At the PBEsol level, Ba2In5Al3 (P-4m2) shows a density of states within about 0.4 eV of the Fermi level of 0.292 states/eV per atom. At the GAM level, the (010) surface plane of nickel tin antimonide (Ni<sub>3</sub>Sn<sub>2</sub>Sb<sub>2</sub>) (Cm, no. 8) (film thickness 4.0 Å) (remark: doubtful: it includes the strain energy of another functional's geometry) shows a surface energy of 0.69 J/m². According to vdW-DF3-opt2, the (101) surface plane of PdAuIn<sub>4</sub> intermetallic (P4/mmm, no. 123) (film thickness 7.4 Å) (remark: doubtful: it includes the strain energy of another functional's geometry) has a surface energy of 0.72 J/m². At the HSE06 level, neutral antisite ruthenium on the tungsten sublattice (Ru<sub>W</sub>) in ruthenium tungsten oxide (RuWO<sub>5</sub>) (Pmma, no. 51) (28 atoms per supercell) shows a density of states within about 0.4 eV of the Fermi level of 0.178 states/eV per atom.